Task: estimate the r2SCAN result for MgZnTe2 (I-42d).
Answer: calculated density 4.60 g cm⁻³, energy above the convex hull of competing phases 14 meV/atom and crystal binding energy relative to isolated atoms 2.73 eV/atom

Task: estimate the r²SCAN+rVV10 result for LiZr4S7 (P-3m1).
Answer: magnetic moment per atom 0.00 μB per atom